DFT results

| Formula | System | Theory | Remark | Result |
|---|---|---|---|---|
| α-quartz SiO2(10-10) with 7.6 vicinal silanols per nm² | etch step (*O)SiF3 + HF(g) + NH3(g) → *OH + NH3(g) + SiF4(g) (HF breaking the last Si-O back bond, with NH3 as the proton's relay; once the site has reacted with 2 HF), 1.31 nm² cell | r²SCAN+rVV10 | - | vacuum-referenced highest occupied eigenvalue of the slab prior to the step -8.33 eV; lowest unoccupied level of the slab relative to the vacuum level before reaction -2.16 eV; position of the slab's highest occupied electronic level after the step and loss of any gaseous product (vacuum level set to zero) -8.13 eV; lowest unoccupied eigenvalue of the reacted slab, referenced to the vacuum level, with no gas-phase products present -1.80 eV |
| hydrogen-terminated silicon (111) with one Si-H bond per top-layer atom | etch step (*Si)3Si(OCH3) + HF(g) → (*Si)2SiF(OCH3) + *SiH (HF breaking the Si-Si back bond), 1.15 nm² surface cell | r²SCAN+rVV10 | its k-points omit Γ, so the gap may be too wide | vacuum-referenced highest occupied eigenvalue of the slab prior to the step -4.88 eV; lowest unoccupied level of the slab relative to the vacuum level before reaction -3.46 eV |